We ran DFT-PBE on LiAuF₂ (No. 123) (remark: doubtful) and found that its DOS within ~0.2 eV of EF is 0.070 states/eV per atom. We ran DFT (LDA) on Ti₄C₃ (No. 160) and found that its DOS within ~0.2 eV of EF is 0.391 states/eV per atom. We ran DFT-PBEsol on Mn₂FeNi₅ (No. 47) and found that its DOS within ~0.2 eV of EF is 1.101 states/eV per atom, its electron spin polarization in an energy window around EF is 22.24 % and its max. atomic spin moment ms is 2.830 μB. We ran AM05 on Pd₅InAs (No. 123) (biaxial ε∥ = +1%, (001) plane) and found that its DOS within ~0.2 eV of EF is 0.195 states/eV per atom. When Pt₃Al₄ (No. 12) is calculated with LAK, the DOS within ~0.2 eV of EF is 0.352 states/eV per atom. We ran DFT-PBE on Li₂CdPb (No. 225) and found that its DOS within ~0.2 eV of EF is 0.324 states/eV per atom. When hcp Al (P63/mmc) (+1% biaxial strain in the (0001) plane, other dimensions held) is calculated with rVV10, the DOS within ~0.2 eV of EF is 0.430 states/eV per atom, the ⟨vF⟩ is 14.76 10⁵ m/s, the ΔE vs. the undeformed cell is 1.992 meV atom⁻¹ and the half-trace of the in-plane stress tensor (compression negative) is 1.874 GPa. We ran WC on MnRu₃ (No. 65) and found that its DOS within ~0.2 eV of EF is 1.771 states/eV per atom, its ⟨vF⟩ is 2.773 10⁵ m/s, its electron spin polarization in an energy window around EF is 15.32 % and its max. atomic spin moment ms is 2.893 μB. We ran rev-vdW-DF2 on PbGe₂C (No. 156) (at 2 GPa) and found that its DOS within ~0.2 eV of EF is 0.469 states/eV per atom and its ⟨vF⟩ is 7.079 10⁵ m/s. When Pb2Si2CGe3 (Amm2) is calculated with DFT-PBEsol, the DOS within ~0.2 eV of EF is 0.312 states/eV per atom. When GaAl₃As₄ (No. 164) is calculated with RPBE, the DOS within ~0.2 eV of EF is 0.293 states/eV per atom. We ran DFT-PBE on a 2D sheet of VWS₂Se₂ and found that its DOS within ~0.2 eV of EF is 0.575 states/eV per atom.